DFT results

When B4N2AsP (space group Pm) is calculated with GFN1-xTB (tight binding), the energy of mixing from B2NP and B2NAs in the R3m structure is 22.71 meV/atom.